Within PBEsol ΔSCF on HSE06 geometries, an added In atom (bonded to 1 H at 1.98 Å and 3 Si at 2.50 to 2.53 Å; 3.9 Å into the Si from the interface) at In on Si's site with added H (charge 0; 3.2 Å into the Si from the interface) in a stack of SiO$_{2}$/Si(001) interface (remark: atoms' shifts narrowly missed their lab check; one small model of the interface) is found to have a difference of the In 3d binding energy from that of gaseous InCl3 (the solid's counted from the valence band maximum of Si, and the gas's from the vacuum level) of -9.18 eV.